| compound | symmetry | system | method | remark | result |
|---|---|---|---|---|---|
| interstitially incorporated Ge in amorphous Ru80P20 | - | starting positions at the largest voids, after relaxation, mean over sites | r2SCAN meta-GGA | this method missed its lab check; a learned potential made the glass; other atoms move most in some hops; single hops understate the barrier to diffusion | smallest single-jump activation barrier 1.10 eV |
| an O vacancy near the interface of amorphous Al2O3 on amorphous SiO2 | - | 5.2 Å into the amorphous Al2O3 from interface 1 | HISS | one site in one model; a metastable level in HSE06; the glass itself may hold the carrier; includes a wider rearrangement of the stack; the carrier is trapped on other atoms nearby; a lower structure may be missing; the same calculation in HSE06 missed its lab check | Fermi level above the amorphous Al2O3 VBM at which charge states +2 and +1 have equal formation energy 5.58 eV |
| hafnium orthosilicate (HfSiO4) | I41/amd | complex of a titanium-for-hafnium substitution and an aluminum-for-silicon substitution, charge-state-specific ground-state geometry | DD-r²SCAN | the supercell may bias an open shell's anisotropy; not checked against measurements | lowest principal elastic dipole moment at charge 0 (positive sign: defect expands the lattice) -7.9 eV; intermediate eigenvalue of the elastic dipole tensor in charge state 0 (positive for lattice expansion) -0.7 eV; largest principal value of the elastic dipole tensor in charge state 0 (positive for lattice expansion) 4.6 eV |
| amorphous InGaZnO4 with 2 F substituted for each O at 3.4 per nm², from the bare surface | - | recoil ejection of GaF from the surface, kick along the outward normal to the group GaF as a whole with ligands that it shared with its neighbours, which has 2 Ga-O, 2 Ga-F and 1 F-Zn bonds to the surface and whose Ga lies 1.52 Å below the highest atom, 1.16 nm² cell at 0 K, one trajectory after a recoil of 14.89 eV, the departing fragment being the kicked atoms with any ligands that hung on them, less any that have broken away | r²SCAN molecular dynamics | a learned potential made the glass | highest inward force on the departing fragment 7.26 eV/Å; rise of the leaving fragment at the point of greatest force pulling it back 0.61 angstrom |
| In-Zn-O in the amorphous phase (In:Zn at. ratio 1:2) | - | Zn atom (bonded to 4 O; 2.85 Å from the defect) at an O vacancy (charge +2; the missing O was bonded to 3 Zn; nearest metals Zn at 2.1 Å, Zn at 2.2 Å, Zn at 2.8 Å, Zn at 2.8 Å and Zn at 3.2 Å) | LAK on r²SCAN geometries | such values missed their lab check; a learned potential made the glass; the sign means little, as η is near 1 | ⁶⁷Zn NMR quadrupolar coupling parameter C_Q -20.4 MHz |
| scandium trialuminide (Al3Sc) | Pm-3m | L12 structure, shear along [11-2] on (111) at a constant pressure of 8 GPa, other stresses relaxed, stress and strain taken relative to the hydrostatic state | DFT (PBEsol) | - | true stress in shear at 1.4% strain 1.32 GPa; true stress in shear at 3.5% strain 3.17 GPa; true stress in shear at 7% strain 5.75 GPa; true stress in shear at 10.5% strain 7.50 GPa; true stress in shear at 14% strain 8.29 GPa; true stress in shear at 17.5% strain 8.48 GPa |
| B1-phase ZnO with Ca occupying 16.7% of cation sites | - | fully relaxed, single Zn40Ca8O48 SQS | DFT (PBEsol) | the same calculation in r2SCAN+rVV10 missed its lab check | total energy relative to the wurtzite structure 143.2 meV per formula unit |
| an O vacancy near the interface of orthorhombic Hf0.5Zr0.5O2(100) on amorphous Al2O3 | - | 1.9 Å into the amorphous Al2O3 from interface 2, at a site bonded to 3 Al | HSE06 hybrid DFT | one site in one model; a metastable level; not converged with the cell's size; this method missed its lab check; includes rebonding | optical charge transition level from +1 to 0 with respect to the VBM of orthorhombic-phase Hf0.5Zr0.5O2, positive upward 4.58 eV; relaxation energy after the vertical transition from charge +1 to 0 1.58 eV; optical charge transition level from 0 to +1 with respect to the VBM of orthorhombic-phase Hf0.5Zr0.5O2, positive upward 1.33 eV; relaxation energy after the vertical transition from charge 0 to +1 1.68 eV; mass-weighted distortion ΔQ (+1/0) 5.7 amu^½ Å |
| Al(N(CH3)2)3 adsorbed on Al-terminated RuAl(100) precovered with 1.9 dmbd per nm² | - | 1.61 nm² cell, dmbd: 2,3-dimethylbutadiene | rev-vdW-DF2 | this method missed its lab check on clean surfaces | adsorbate binding energy (negative = attractive) -0.71 eV |
| carbon (C) | Fd-3m | complex of a native carbon interstitial and silicon at a substitutional site, charge +1, C1 but nearly Cs symmetry, local vibrational mode: the 2nd highest of 3 | r2SCAN meta-GGA | - | mode frequency (harmonic) 1634 cm⁻¹; harmonic wavenumber ν̃ with the defect's carbon-12 atom replaced by carbon-13 1605 cm⁻¹ |
| α-aluminium oxide | - | complex of a magnesium-for-aluminum substitution and a germanium-for-aluminum substitution, charge-state-specific ground-state geometry | HSE06 hybrid DFT | not checked against measurements | relaxation volume in charge state 0 5.3 Å³; slope of the defect formation energy versus biaxial strain in the (001) plane (tensile positive) for charge state 0 -145 meV/%; formation energy change per unit tensile strain under [100] uniaxial stress, defect charge 0 -51 meV/% |
| clean GaSb(110) surface | - | reaction NH2N(CH3)2(g) → NH2* + N(CH3)2* (dissociative adsorption; NH2 goes to the Sb atom and N(CH3)2 to the Ga atom) at two bonded surface atoms (bare Ga and bare Sb), slab model with a 1.58 nm² lateral cell | transition-state theory on RPBE//r²SCAN+rVV10 | r2SCAN+rVV10 missed its lab check on barriers; its electronic state is in doubt | log10 of the reaction rate per free site in s⁻¹ from the gas at 1 Torr and 400 °C -8.0; log10 of the reaction rate per free site in s⁻¹ from the gas at 1 Torr and 550 °C -6.3; log10 of the reaction rate per free site in s⁻¹ from the gas at 1 Torr and 700 °C -5.1; log10(k/s⁻¹) from the adsorbed state at 400 °C 1.8; log10(k/s⁻¹) from the adsorbed state at 550 °C 3.9; log10(k/s⁻¹) from the adsorbed state at 700 °C 5.4 |
| PF2 adsorbed on the (110) facet of tetragonal-phase MoSi2 terminated by molybdenum and silicon | - | - | r²SCAN+rVV10//rev-vdW-DF2 | the same calculation in rev-vdW-DF2 missed its lab check; some starts fell apart, so it may be short-lived | formation energy relative to HF(g), PH3(g) and H2(g) -1.93 eV |
| HZO (HfZrO4) | Pc | complex of an oxygen vacancy and a magnesium-for-hafnium substitution, 2Hf+1Zr-coordinated O site (mean 2.11 Å), net spin polarization 1 μB in the -1 charge state and 0 μB in the -2 charge state, -2 state taken in its metastable configuration | r2SCAN meta-GGA | such energies were too low in their lab check | vertical photoionisation energy for electron release from charge state -2 1.31 eV |
| bare In0.5Ga0.5As(110) | - | recoil ejection of Ga from the surface, kick 25° from the outward normal at a random open azimuth to the Ga atom, which has 3 Ga-As bonds to the surface and lies 0.84 Å below the highest atom, 1.46 nm² cell at 0 K | r2SCAN meta-GGA | - | mean gallium-arsenic bond length to the surface before the kick 2.43 angstrom; Bader charge on the kicked Ga atom before the kick 0.64 e; average net atomic charge (Bader) per As atom bonded to it before the recoil is applied -0.67 e |
| hydroxylated wurtzite ZnO(0001), with 5.6 bridging OH per nm² | - | reaction O-H* + O-InMe2* → (O)2InMe* + CH4 (later ligand exchange; following O-H* + InMe3 → O-InMe2* + CH4; the grafted In is bonded to one O and one OH of the surface), 1.08 nm² cell | rev-vdW-DF2//r²SCAN+rVV10 | not checked against measurements; may be largely strain; the polar slab has an unscreened field | E_rxn to fully separated products 0.37 eV; reaction energy, final state = products on the surface before desorption 0.20 eV; ΔE_des of the gaseous product 0.17 eV |
| reaction Ir(MeCp)(cod)* → Ir(cyclo[CCH2CH2CHCHCH2CH2CH])(MeCp)* + H* on Ir(111) precovered with 7.4 O per nm² | - | 1.61 nm² cell, cod: 1,5-cyclooctadiene | r²SCAN+rVV10//rev-vdW-DF2 | the same calculation in rev-vdW-DF2 missed its lab check on clean surfaces' barriers; it binds differently on the clean surface; the clean surface's value is doubtful | coverage-induced shift of the transition-state energy from its clean-surface value, both relative to the gas phase 1.11 eV |
| hydroxylated m-HfO2(-111) (2.3 terminal + 2.3 bridging OH nm⁻²) | - | recoil ejection of O from the surface, single trajectory, O bonded to 3 Hf atoms of the slab and 1.75 Å lower than the highest atom, given 10.97 eV of kinetic energy along the outward normal, 1.31 nm² supercell, T = 0 K | r²SCAN molecular dynamics | - | sphere-integrated magnetic moment on the O after 4.77 fs 0.00 μ_B; sphere-integrated magnetic moment on the O after 10.07 fs 0.00 μ_B; sphere-integrated magnetic moment on the O after 15.37 fs 0.00 μ_B; sphere-integrated magnetic moment on the O after 23.38 fs 0.68 μ_B; sphere-integrated magnetic moment on the O after 32.38 fs 1.06 μ_B; sphere-integrated magnetic moment on the O after 42.88 fs 1.15 μ_B |
| Ga-Zn-O in the amorphous phase (Ga:Zn at. ratio 1:1) | - | O atom (bonded to 1 Ga and 2 Zn; 1.69 Å from the defect) at interstitial H (charge +1; as a hydroxyl; nearest metals Zn at 2.2 Å, Zn at 2.5 Å, Ga at 2.7 Å, Zn at 2.7 Å and Ga at 2.8 Å) | r2SCAN meta-GGA | such values missed their lab check; a learned potential made the glass; includes a lasting rearrangement of the glass | oxygen-17 quadrupolar coupling C_Q -4.29 MHz; EFG asymmetry parameter η 0.88 |
| the aqueous cleavage of the Si-O bond of SiF3-OSiH3 (a cluster model of SiO2) by F⁻ | - | 1 further explicit water, etchant at 1 mol/L, associative path | ωB97M-V/C-PCM//B3LYP-D4 | this method missed its lab check; with so few waters the barrier may be far off | Δ‡G at 25 °C (greatest increase from the reactants or any preceding local minimum, counting those off the path) 73.5 kJ/mol; common logarithm of the transition-state theory (TST) rate per bond per second in 1 molar etchant at 25 °C -0.1 |
| tetragonal P4mm BaTiO3 (001) grown on a SrO-terminated SrRuO3(001) bottom electrode and capped with an Au(001) top electrode, in short circuit | - | 17 cation planes thick, ending in TiO2, cubic perovskite SrRuO3 and fcc Au strained to fit the film, abrupt single-domain model, polarized away from the top interface, reached by spontaneous reversal from the opposite polarity, at the interface that the polarization points toward | r²SCAN+rVV10 | not checked against measurements | N_contacts/A for Ti(film)–O(electrode) 6.4 per nm²; shortest distance from a film titanium atom to an electrode oxygen atom 1.81 angstrom; mean interfacial bond length between film Ti and electrode O 1.81 angstrom; N_contacts/A for O(film)–Sr(electrode) 25.4 per nm²; shortest distance from a film oxygen atom to an electrode strontium atom 2.84 angstrom; mean interfacial bond length between film O and electrode Sr 2.84 angstrom |
| Ga-Zn-O in the amorphous phase (Ga:Zn at. ratio 5:1) | - | Zn atom (bonded to 4 O at 1.89 to 2.08 Å), undefected host, quenched structure no. 8 | r²SCAN with semicore states | such values missed their lab check; a learned potential made the glass | ⁶⁷Zn NMR quadrupolar coupling parameter C_Q -27.4 MHz |
| zinc-blende SiGe | - | manganese interstitial, an ordered alloy, charge +2, spin 5/2, about Td symmetry, nucleus: Si with 4 Ge at 2.40 Å, 6.07 Å from the atom with the most spin, mean of 12 alike | HSE06 hybrid DFT | the isotropic part lacks core polarization | eigenvalue of A(²⁹Si) closest to zero -0.17 MHz; ²⁹Si hyperfine parameter A2 (principal values ordered by magnitude) -0.18 MHz; silicon-29 hyperfine interaction along the principal axis of strongest coupling -0.66 MHz |
| MFM capacitor at V = 0 (film: Pca21 ZrO2 (001), both electrodes: Mo (110)) | - | 8 cation planes thick, bcc Mo strained to fit the film, abrupt single-domain model, polarization counted from cubic fluorite, with 1/2 O removed and 1/2 N added for each outermost cation at its top interface, polarized toward the top interface, at the interface that the polarization points away from | r²SCAN+rVV10 | not checked against measurements | out-of-plane separation Δz between the film's outermost cations and the electrode's terminating plane 2.77 angstrom; first-layer buckling of the electrode 0.27 angstrom; areal charge density σ of the nearer electrode half from Bader analysis 2.88 e/nm²; average atoms-in-molecules (AIM) charge q(O) of the film's outermost oxygen -1.25 e; Δz_max of the film's O beyond its outermost cations 1.47 angstrom |